DFT results

magnesium metasilicate post-perovskite in Cmcm, orthorhombic, selenium dopant on a silicon site (SeSi), 8.33% Se
functional: HSE
a-axis length: 2.708 Å
lattice parameter b: 9.138 Å
unit cell dimension c: 6.704 Å
average of the 6 shortest interatomic distances from the doping site: 1.989 Å
relative change in volume per atom: 2.577 %

Al2Pt3Mg3 in P6_3/mcm, hexagonal, indium dopant on an aluminum site (InAl), 1 in 8
functional: r²SCAN
a-axis length: 7.644 Å
unit cell dimension c: 5.295 Å
average of the 8 shortest interatomic distances from the doping site: 2.767 Å
relative change in volume per atom: 1.798 %

AgNCO in Cmcm, orthorhombic, silicon dopant on an oxygen site (SiO), 1 in 8
functional: r2SCAN+D3(BJ)
a-axis length: 3.846 Å
lattice parameter b: 10.84 Å
unit cell dimension c: 5.787 Å
mean dopant–nearest-neighbour distance: 1.734 Å
relative change in volume per atom: 2.627 %

U4Re7Si6 in Im-3m, Zn substituting for Si, 1 in 12
functional: r²SCAN
a-axis length: 8.219 Å
average of the 5 shortest interatomic distances from the doping site: 2.650 Å
relative change in volume per atom: 0.146 %

In8N3As5 in I-4m2, tetragonal, tellurium dopant on an arsenic site (TeAs) (site 2 of 2), 1 in 10
functional: r²SCAN
a-axis length: 8.123 Å
unit cell dimension c: 11.38 Å
average of the 4 shortest interatomic distances from the doping site: 2.784 Å
relative change in volume per atom: 1.854 %

FeRuCaP2 in I-4m2, tetragonal, arsenic dopant on a phosphorus site (AsP), 1 in 10
functional: r²SCAN
a-axis length: 3.941 Å
unit cell dimension c: 9.989 Å
average of the 4 shortest interatomic distances from the doping site: 2.372 Å
relative change in volume per atom: 1.461 %

Bi2AuAs in R3m, rhombohedral, germanium dopant on an arsenic site (GeAs), 1 in 7
functional: r²SCAN
a-axis length: 4.059 Å
unit cell dimension c: 22.16 Å
average of the 6 shortest interatomic distances from the doping site: 2.985 Å
relative change in volume per atom: 0.070 %

Mo4As3P in Pm
functional: r²SCAN
a-axis length: 5.955 Å
lattice parameter b: 3.348 Å
unit cell dimension c: 6.354 Å

Mo3W4C7 in P-6m2, hexagonal, hafnium dopant on a tungsten site (HfW) (site 2 of 2), 8.33% Hf
functional: r²SCAN
a-axis length: 2.923 Å
unit cell dimension c: 19.83 Å
average of the 6 shortest interatomic distances from the doping site: 2.277 Å
relative change in volume per atom: 0.947 %

V3SrO8 in C2/m, monoclinic
functional: r²SCAN
a-axis length: 8.569 Å
lattice parameter b: 5.547 Å
unit cell dimension c: 7.133 Å
calculated density: 3.611 g cm⁻³
average nearest-neighbor distance: 1.788 Å
lattice angle β of the conventional cell: 92.03 °

CrMo2W in P4/mmm, tetragonal
functional: r²SCAN
a-axis length: 3.090 Å
unit cell dimension c: 6.168 Å
calculated density: 12.06 g cm⁻³
average nearest-neighbor distance: 2.658 Å
min. internuclear distance: 2.641 Å

Nb3C2 in R-3c, rhombohedral
functional: r²SCAN
a-axis length: 5.476 Å
unit cell dimension c: 15.04 Å